Calculations on Ca2N2H (space group C2/c) with r²SCAN+D4 yield a density of states within about 0.2 eV of the Fermi energy of 0.300 states/eV per atom.

Calculations on purple plague (AuAl2) (biaxially strained by +2.4% in the (001) plane, cell otherwise fixed) with PBEsol yield a density of states within about 0.2 eV of the Fermi energy of 0.313 states/eV per atom, a Fermi velocity averaged over the Fermi surface of 10.76 10⁵ m/s, an E(ε) − E(0) of 14.96 meV per atom and an average in-plane stress (σxx + σyy)/2 (tensile > 0) of 5.254 GPa.

With LDA, we obtain for HfNi2Ge (space group P63/mmc) a density of states within about 0.2 eV of the Fermi energy of 0.646 states/eV per atom.

Calculations on Ca4PdZn (space group P4/mmm) with MS2 yield a density of states within about 0.2 eV of the Fermi energy of 0.681 states/eV per atom.

With HSE06, we obtain for MgLaZn2Cd (space group I-4m2) a density of states within about 0.2 eV of the Fermi energy of 0.623 states/eV per atom.

With r²SCAN+rVV10, we obtain for Zr2TiRh (space group P4/mmm) a density of states within about 0.2 eV of the Fermi energy of 1.227 states/eV per atom and a Fermi velocity averaged over the Fermi surface of 2.652 10⁵ m/s.

With HSE06, we obtain for CaZnGa2Al (space group I-4m2) a density of states within about 0.2 eV of the Fermi energy of 0.174 states/eV per atom, a G_VRH of 52.38 GPa, an E_Hill of 123.2 GPa, an elastic constant C11 of 127.7 GPa, an elastic constant C12 of 25.89 GPa and an elastic constant C13 of 26.75 GPa.

With vdW-DF3-opt2, we obtain for Pb2ZnSnTe4 (space group P4mm) a density of states within about 0.2 eV of the Fermi energy of 0.195 states/eV per atom.

With HSE06, we obtain for ScZr2Al (space group P4/mmm) a density of states within about 0.2 eV of the Fermi energy of 0.705 states/eV per atom and a Fermi velocity averaged over the Fermi surface of 3.414 10⁵ m/s.

With r2SCAN, we obtain for B2 RhIn (-0.8% (110) biaxial strain) a density of states within about 0.2 eV of the Fermi energy of 0.567 states/eV per atom, a Fermi velocity averaged over the Fermi surface of 4.236 10⁵ m/s, an E(ε) − E(0) of 1.731 meV per atom and an average in-plane stress (σxx + σyy)/2 (tensile > 0) of -2.171 GPa.

Calculations on Pt5Al (space group Cmmm) with GAM yield a density of states within about 0.2 eV of the Fermi energy of 0.933 states/eV per atom.

Calculations on CoCuPd8 (space group Cmmm) (at 9 GPa) with vdW-DF yield a density of states within about 0.2 eV of the Fermi energy of 1.518 states/eV per atom, a degree of spin polarisation around EF of -38.59 % and a largest on-site spin moment of 2.021 μB.

With HSE06+D3(BJ), we obtain for Sn3TeS2Se3 (space group P3m1) a density of states within about 0.2 eV of the Fermi energy of 0.090 states/eV per atom.

Calculations on Co2NiAl (space group P4/mmm) (at 6 GPa) with revTPSS yield a density of states within about 0.2 eV of the Fermi energy of 1.003 states/eV per atom, a Fermi velocity averaged over the Fermi surface of 1.987 10⁵ m/s, a degree of spin polarisation around EF of -75.63 % and a largest on-site spin moment of 1.391 μB.

With r2SCAN, we obtain for AgSnF6 (space group P-1) (+1.5% biaxial strain in the (001) plane) a density of states within about 0.2 eV of the Fermi energy of 0.608 states/eV per atom, an E(ε) − E(0) of 0.379 meV per atom and an average in-plane stress (σxx + σyy)/2 (tensile > 0) of 0.281 GPa.

Calculations on Zr3N2 (space group R-3m) (under 1.5 GPa) with HSE06 (remark: doubtful: the average over energy may be far from the value at the Fermi level itself, and can even change the other way) yield a density of states within about 0.2 eV of the Fermi energy of 0.293 states/eV per atom.